Calculations on zincblende AlAs with HSE06 yield a calculated min. direct gap of 2.93 eV. Measurements on AlAs (F-43m) find a smallest direct gap of 3.0 eV (approximate).
Calculations on InAl2N3 [P63mc] with r2SCAN yield a calculated min. direct gap of 1.72 eV.
Calculations on ReCs₂Cl₆ [#225] with HSE06 yield a calculated min. direct gap of 3.09 eV.
Calculations on HfSiO₄ [#141] with PBE0 yield a calculated min. direct gap of 8.40 eV, a calculated electronic band gap Eg with SOC included of 8.02 eV, a density of 6.94 g/cm3 and a ΔE vs. competing phases of -24 meV per atom. As measured, it has a density of 6.95 g/cm³ (zircon type (hafnon), synthetic). As measured, HfSiO4 (amorphous) has a band gap of 6.0 eV.
With HSE06, we obtain for TaLi₇O₆ [#146] a calculated min. direct gap of 6.35 eV and a calculated electronic band gap Eg with SOC included of 6.08 eV.
With HSE06, we obtain for ZnLi₂SiS₄ [#7] a calculated min. direct gap of 4.70 eV.
With HSE06, we obtain for HfSnSe3 [Pnma] a calculated min. direct gap of 1.35 eV.
With r2SCAN, we obtain for CaIr2P2 [P3221] a calculated min. direct gap of 0.48 eV.
Calculations on Zn₅K₂As₄ [#63] with HSE06 yield a calculated min. direct gap of 1.50 eV.
With HSE06, we obtain for BeZn₃Te₄ [#121] a calculated min. direct gap of 2.82 eV.
Calculations on In₃LaS₆ [#11] with HSE06 yield a calculated min. direct gap of 2.05 eV.
With HSEsol, we obtain for Ba4SbCl5 [Immm] a calculated min. direct gap of 1.84 eV, a calculated electronic band gap Eg with SOC included of 1.75 eV, a density of 3.82 g/cm3 and a ΔE vs. competing phases of 60 meV per atom.